Computed values

K2PtTe (space group Cmcm, No. 63) / r2SCAN+rVV10 / formation energy per atom -0.73 eV/atom
I5Li4Na (space group Cmc2_1, No. 36) / r2SCAN+rVV10 / formation energy per atom -1.36 eV/atom